DFT results

rutile TiO2 (P42/mnm), Au on Ti's site, net spin 0 μB at charge -1 and 1 μB at charge -2 by HISS (remark: depends on the cell's size; a lower state was found; such values missed their lab check) → Franck–Condon shift d$_{FC}$ in charge state -1, from the geometry of charge state -2 1.29 eV, HR factor, q = -1, starting at the q = -2 geometry 20, effective vibrational energy ħΩ of the charge -1 state along the -1/-2 configuration coordinate 59 meV, Franck–Condon shift d$_{FC}$ in charge state -2, from the geometry of charge state -1 1.19 eV, HR factor, q = -2, starting at the q = -1 geometry 20, effective vibrational energy ħΩ of the charge -2 state along the -1/-2 configuration coordinate 53 meV
alpha-Al$_{2}$O$_{3}$, point defect Si$_\text{Al}$, total magnetic moment 0 μB for q = -1 and 1 μB for q = -2 by HISS (remark: it has rearranged away from the named sites; from an extrapolated curve; such values missed their lab check) → Franck–Condon shift d$_{FC}$ in charge state -2, from the geometry of charge state -1 2.94 eV, HR factor, q = -2, starting at the q = -1 geometry 67
m-HfO$_{2}$, point defect W$_\text{i}$, total magnetic moment 1 μB for q = -3 and 0 μB for q = -4 by r2SCAN (remark: one charge is never the lowest (negative U); one charge would lose its carrier to a band; such values missed their lab check) → Franck–Condon shift d$_{FC}$ in charge state -3, from the geometry of charge state -4 0.84 eV, HR factor, q = -3, starting at the q = -4 geometry 38, effective vibrational energy ħΩ of the charge -3 state along the -3/-4 configuration coordinate 16 meV, Franck–Condon shift d$_{FC}$ in charge state -4, from the geometry of charge state -3 0.94 eV, HR factor, q = -4, starting at the q = -3 geometry 45, effective vibrational energy ħΩ of the charge -4 state along the -3/-4 configuration coordinate 16 meV
wurtzite GaN (P63mc), interstitial Ta, net spin 0 μB at charge +3 and 1 μB at charge +2 by HISS (remark: the same atoms are lower as another defect; such values missed their lab check) → Franck–Condon shift d$_{FC}$ in charge state +3, from the geometry of charge state +2 0.71 eV, HR factor, q = +3, starting at the q = +2 geometry 31, effective vibrational energy ħΩ of the charge +3 state along the +3/+2 configuration coordinate 19 meV, Franck–Condon shift d$_{FC}$ in charge state +2, from the geometry of charge state +3 0.69 eV, HR factor, q = +2, starting at the q = +3 geometry 43, effective vibrational energy ħΩ of the charge +2 state along the +3/+2 configuration coordinate 13 meV